Computed values

- MoS₂, knocked-on sulfur atom, 2H phase, Mo coordination 3, 150 atoms, 0 K, r2SCAN+rVV10 a and c, recoil ~3° from the direction of one bond, toward the neighbour, 3° from the nearest bond, polar angle 47° from c, impact parameter 0.1 Å relative to the Mo atom 2.4 Å ahead, one trajectory, recoil energy 24.8 eV: r2SCAN molecular dynamics primary knock-on atom (PKA) kinetic energy Ek at a simulation time of 39.83 fs 6.39 eV, primary knock-on atom (PKA) kinetic energy Ek at a simulation time of 58.65 fs 3.20 eV, primary knock-on atom (PKA) kinetic energy Ek at a simulation time of 91.55 fs 0.79 eV, primary knock-on atom (PKA) kinetic energy Ek at a simulation time of 132.01 fs 0.77 eV, primary knock-on atom (PKA) kinetic energy Ek at a simulation time of 197.03 fs 0.67 eV, primary knock-on atom (PKA) kinetic energy Ek at a simulation time of 298.85 fs 0.01 eV
- bixbyite-structure In₂O₃(111) surface hydroxylated with 3.4 bridge-bonded OH per nm², reaction O-H* + WF6 → O-WF5* + HF (first ligand exchange), 1.78 nm² surface cell: transition-state theory on rev-vdW-DF2//r2SCAN+rVV10 (remark: r2SCAN+rVV10 missed its lab check on barriers; other bonds change too; the products lie above the transition state) log₁₀ of the first-order rate constant for reaction from the adsorbed state, in s⁻¹, at 100 °C 5.9, log₁₀ of the first-order rate constant for reaction from the adsorbed state, in s⁻¹, at 200 °C 7.3, log₁₀ of the first-order rate constant for reaction from the adsorbed state, in s⁻¹, at 300 °C 8.3, log₁₀ of the first-order rate constant for reaction from the adsorbed state, in s⁻¹, at 400 °C 8.9
- trisilylamine adsorbed on GaN(0001), with NH2 on three in four of the top Ga atoms and NH3 on the rest, coverage 0.95 per nm², intact: HSE06-D3//r2SCAN+rVV10 (remark: not checked against measurements; the slab has an unscreened polarization field) adsorption energy (negative if bound) -0.61 eV
- dissociation of adsorbed H₂O into adsorbed OH and H on CO-precovered Ru(0001) (9.8 CO per nm²), surface cell area 1.02 nm²: harmonic transition-state theory on RPBE//rev-vdW-DF2 (remark: any barrier to entering the layer is left out) log10 of the reactive sticking coefficient at 300 °C, neglecting site blocking by the layer -12.3
- p(2×2)-O on Ir(111) at a quarter monolayer in fcc hollows, band of the O-H stretch of weakly hydrogen-bonded OH bonded to two Ir (one mode per cell) at the reacting site after the step RuCp2 → C10H9Ru* + H* (RuCp2 dissociates at a C-H bond of a ring), cell area 1.0 nm²: rev-vdW-DF2 (remark: the product may have lower forms) avg. bond length (stretching bonds) 1.004 Å
- amorphous Ga-Zn mixed oxide with a molar Ga-to-Zn ratio of 1:5, Ga atom (bonded to 4 O; 3.57 Å from the defect) at an O vacancy holding one H (charge +1; as H on metal; the missing O was bonded to 1 Ga and 3 Zn; nearest metals Ga at 1.8 Å, Zn at 2.1 Å, Zn at 2.6 Å, Zn at 2.8 Å and Ga at 3.2 Å): r²SCAN (remark: not checked against measurements; a learned potential made the glass; without the cell's charged background, about 0.2 eV higher per unit of positive charge; with the core hole its sign may differ) Ga 1s binding energy shift without final-state effects, relative to the Ga average in the defect-free film 0.11 eV, initial-state Ga 1s core-level binding energy shift relative to the same atom in the defect-free structure 0.01 eV
- [Co(C₂H₂N₃)(C₂H₃N₃)(H₂O)₄]⁺(aq), octahedral, quartet, ligand bound by 2 ring N, protonated at ring N; ligand, in any protonation state: 1,2,4-triazole: B3LYP-D4/C-PCM with no outer waters shortest bond length from Co to the ligand's ring N 2.061 Å, longest bond length from Co to the ligand's ring N 2.106 Å, r_min(Co–O_water) 2.162 Å, greatest cobalt–oxygen bond length to an aqua ligand 2.190 Å
- Si dangling bond (backed by two Si and one Ge) with added H near the interface of SiO2 on Si0.5Ge0.5(001) strained to Si, within Si₀.₅Ge₀.₅, 0.8 Å from interface no. 2: r²SCAN (remark: one site in one model; a lower structure may be missing; the same calculation in HSE06 missed its lab check) dissociation energy for release of a free H atom, defect charge q = 0 in both initial and final states 3.40 eV, binding energy relative to an isolated H atom (positive if bound) with the Fermi level at the valence band maximum of Si₀.₅Ge₀.₅ 3.40 eV, Eb vs. free H atom (EF = Ev + Eg/2 in Si₀.₅Ge₀.₅, > 0 if bound) 3.39 eV, binding energy with respect to free atomic hydrogen for a Fermi level at the Si₀.₅Ge₀.₅ conduction-band edge (positive means favourable) 3.18 eV